compound & symmetry & case & theory & remark & formation energy per atom [eV atom⁻¹] \\
\hline
Mn3S2Se & I-4m2 & spins ferromagnetic & DFT (PBEsol) & - & -0.29 \\
SnNiCu & I4/mmm, no. 139 & - & PET-OMat-S (machine-learned potential) & - & -0.11 \\
Zn$_4$CdS$_5$ & R3m, no. 160 & - & PET-MAD-S 1.6 (machine-learned potential) & - & -0.97 \\
AlGa2PAs2 & Imm2 & - & DFT (PBEsol) & - & -0.39 \\
NbTaLi$_2$S$_6$ & P4/m, no. 83 & - & DFT-LDA & doubtful: it includes the strain energy of another functional's geometry & -1.03 \\
Al$_2$InSb$_3$ & P3m1, no. 156 & - & DFT (PBE) & - & -0.14 \\
Ti3NiSi8 & Pm-3m & - & LAK & - & 0.02 \\
Hf$_6$C$_5$ & C2/m, no. 12 & - & PET-OMAD-S (machine-learned potential) & - & -0.97 \\
Hf$_2$AlLiO$_6$ & P4/mmm, no. 123 & - & SevenNet-0 (machine-learned potential) & - & -2.42 \\
Mg7ZnSe8 & Cmmm & - & DFT (PBEsol) & - & -1.15 \\
Ga$_3$InP$_4$ & P-4m2, no. 115 & - & DFT (PBEsol) & - & -0.34 \\
GaIr$_3$ & Pm-3m, no. 221 & - & rev-vdW-DF2 & - & 0.02 \\
ZrSnCa$_2$O$_6$ & Fm-3m, no. 225 & - & MACE-MPA-0 (machine-learned potential) & - & -2.75 \\
GeSi$_9$ & Imm2, no. 44 & - & PET-OMAD-S (machine-learned potential) & - & 0.00 \\
TaSiC$_2$ & P3m1, no. 156 & P3m1 order with 25% unlike pairs & PET-OMat-S (machine-learned potential) & - & -0.01 \\
NaMnTiO4 & Pnma & - & PBE+U & - & -2.65 \\
InGe & F-43m, no. 216 & - & DFT (PBE) & - & 0.27 \\
Cs2AgSbCl6 double perovskite & Fm-3m & - & PET-MAD-S 1.6+D3(BJ) (machine-learned potential) & - & -1.58 \\
Hg$_2$Ge & I4$_1$/amd, no. 141 & - & r2SCAN meta-GGA & doubtful: it includes the strain energy of another functional's geometry & 0.55 \\
Ir2TlGe2 & P-3m1 & - & PET-OMat-S (machine-learned potential) & - & 0.09 \\
MoWO$_6$ & P4mm, no. 99 & - & DFT (PBEsol) & - & -2.12 \\
LuNi$_{4}$As$_{2}$ (lutetium nickel arsenide) & No. 136 & - & DFT (PBE) & - & -0.61 \\
Cd$_4$HgS$_3$Se$_2$ & R3m, no. 160 & - & r2SCAN meta-GGA & doubtful: it includes the strain energy of another functional's geometry & -0.66 \\
TiGeO$_4$ & R-3m, no. 166 & - & r2SCAN meta-GGA & - & -2.47 \\
WGaIn$_7$Se$_7$ & P3m1, no. 156 & - & rev-vdW-DF2 & - & -0.17 \\
InAg$_2$ & P6$_3$/mmc, no. 194 & - & optB88-vdW & - & 0.02 \\
SbB$_3$P$_4$ & Amm2, no. 38 & - & DFT-LDA & doubtful: it includes the strain energy of another functional's geometry & 0.65 \\
AlInS$_3$ & R-3, no. 148 & - & SevenNet-0 (machine-learned potential) & - & -0.76 \\
MnZnTe2 & P-3m1 & - & optB88-vdW & not the ground state & -0.08 \\
Zr$_2$Hf$_4$SiGeO$_{16}$ & P-4m2, no. 115 & - & DFT (PBEsol) & - & -3.13 \\
Ga$_2$YLaO$_6$ & Fm-3m, no. 225 & - & MACE-MPA-0 (machine-learned potential) & - & -2.68 \\
GaInTe$_2$ & P-6m2, no. 187 & - & PBE+D3(BJ) & - & -0.27 \\